DFT results

LiCuSc2Se4 (I-42m)
functional: HSE06
theoretical min. direct gap: 2.640 eV

In3AlAs4 (P3m1), -0.75% biaxial strain in the (0001) plane
functional: LDA
remark: doubtful: the gap is so narrow that the bands may be crossed or inverted
theoretical min. direct gap: 0.091 eV